CaLi2ZrS4 (Pc)
functional: HSE06 hybrid DFT
calculated smallest direct gap: 2.677 eV

tetragonal NaBiHf2O6 (P4/mmm), at 5 GPa
functional: r2SCAN meta-GGA
calculated smallest direct gap: 3.206 eV